{"formula": "cleavage of Si2Cl6* to 2 SiCl3* on Si-terminated tetragonal MoSi2(112) at 4.8 nm⁻² I precoverage", "case": "slab area 1.24 × 10⁻¹⁴ cm² per cell", "xc": "rev-vdW-DF2", "remark": "the barrier may be too high, as the path starts above the reactants' lowest state; the surface itself rearranges; the layer rearranges into a higher form than its reference, and a lower one may exist", "Si···Si distance in the TS, breaking bond [Å]": 2.85, "ν_imag of the transition state (magnitude, slab frozen) [1/cm]": 73, "net adsorbate charge at the transition state from Bader analysis [e]": -0.81, "ZPE correction to the forward barrier [eV]": -0.04}